According to r2SCAN, Ni2CoCuIn2 [P3m1] (-1.5% biaxial strain in the (0001) plane) has a calculated VBM–CBM gap of 0.00 eV.
At the OFR2 level, Ni2Co3IrRu2 [No. 47] shows a calculated VBM–CBM gap of 0.00 eV.
At the HSE06 level, arsenopyrite-type IrN2 (-0.5% strain applied along the [010] axis) shows a calculated VBM–CBM gap of 1.06 eV.
At the r2SCAN level, InHf4C2As [No. 187] shows a calculated VBM–CBM gap of 0.00 eV.
At the PBEsol+SOC level, Lu2NBi [No. 129] shows a calculated VBM–CBM gap of 0.00 eV.
At the r2SCAN+rVV10 level, ordered Sn0.625Ge0.375O [No. 99] ((001) plane strained biaxially by -0.75%) shows a calculated VBM–CBM gap of 0.20 eV.
At the HSE06+D3(BJ) level, PuBr3-type NdBr3 shows a calculated VBM–CBM gap of 2.77 eV.
According to r2SCAN0, ZrCa5BaO8 [No. 71] has a calculated VBM–CBM gap of 6.12 eV.
At the HSE06 level, Ag2Pd6B [No. 225] shows a calculated VBM–CBM gap of 0.00 eV.
According to PBEsol, Pt2Ta3ZrGe4 [No. 8] (under uniaxial strain of +1% in the [001] direction, other dimensions fixed) has a calculated VBM–CBM gap of 0.00 eV.
According to r2SCAN, FePt3Pd12 [P4/mmm] (at 5 GPa) has a calculated VBM–CBM gap of 0.00 eV.
At the HSE06 level, NaSeO4 [No. 2] (in the NaSO4 lattice) shows a calculated VBM–CBM gap of 5.68 eV.
According to r2SCAN-L, ZnPbTi4N2 [P-6m2] (-0.8% biaxial strain in the (0001) plane) has a calculated VBM–CBM gap of 0.00 eV.
At the HSE12 level, Ag4Au3Sr2 [No. 69] (in the Sr2Pd3Ag4 lattice) shows a calculated VBM–CBM gap of 0.00 eV.
At the rev-vdW-DF2 level, InAuTi6 [No. 200] (at 1.5 GPa) shows a calculated VBM–CBM gap of 0.00 eV.
According to evGW@r2SCAN, Si2SO3 [No. 1] (P1 site ordering, fraction of unlike pairs = 42%) has a calculated VBM–CBM gap of 7.87 eV.
At the SCAN level, Au9AlSn2 [P4/mmm] shows a calculated VBM–CBM gap of 0.00 eV.
According to r2SCAN, Ca2CuGe2 [C2/m] (-0.5% uniaxial strain along [100]) has a calculated VBM–CBM gap of 0.00 eV.
At the PBE0-1/3 level, C8H6Te2 [No. 14] (at 1 GPa) shows a calculated VBM–CBM gap of 3.75 eV.
At the HSE06 level, OsW3S4 [No. 2] shows a calculated VBM–CBM gap of 0.00 eV.
At the mBEEF level, GaAl5N5Sb [P3m1] shows a calculated VBM–CBM gap of 0.00 eV.
According to MS2, PdTiSc2 [No. 123] (in the Sc2ZrPd lattice) has a calculated VBM–CBM gap of 0.00 eV.
According to r2SCAN0, In3Ga3PAs5 [R3] (+0.5% uniaxial strain along [0001]) has a calculated VBM–CBM gap of 1.39 eV.
At the HSE06 level, WRb2ClI2Br3 [No. 42] (+1% strain applied along the [100] axis) (remark: doubtful) shows a calculated VBM–CBM gap of 0.28 eV.
At the HSE06 level, SrPdSb2O6 [R3] shows a calculated VBM–CBM gap of 1.51 eV.
According to LDA, NiPtCoRu3 [No. 99] (in the Fe3CoPtNi lattice) has a calculated VBM–CBM gap of 0.00 eV.
According to RS-DDH, Pb3SiO5 [No. 140] has a calculated VBM–CBM gap of 2.78 eV.
According to r2SCAN+SOC, Pb2SnRh6Ti3 [No. 71] (in the Ti3Rh6SnGe2 lattice) has a calculated VBM–CBM gap of 0.00 eV.
At the PBEsol level, ZrPb2O2Se2 [No. 139] (+1% strain applied along the [110] axis) shows a calculated VBM–CBM gap of 1.03 eV.
According to r2SCAN+D3(BJ), Ti5SSe9 [P3m1] has a calculated VBM–CBM gap of 0.00 eV.
According to LAK, GaAu2Mg [No. 225] has a calculated VBM–CBM gap of 0.00 eV.
According to M05-2X, Zn4Hg3Te7 [No. 8] has a calculated VBM–CBM gap of 3.49 eV.